First-principles data

crystal	case	functional	remark	mean Cl-Zn ICOHP for added Cl bonded to 2 Zn [eV]	⟨ICOBI⟩(Cl–Zn), added Cl, CN_Zn = 2
initially bare amorphous InGaZnO₄ surface at an adsorbed HCl coverage of 7.7 nm⁻²	1.16 nm² cell	r2SCAN+rVV10	a rebuilt layer, which a real surface needn't reach; from a provisional projection; one patch of a glass that a learned potential made	-1.66	0.25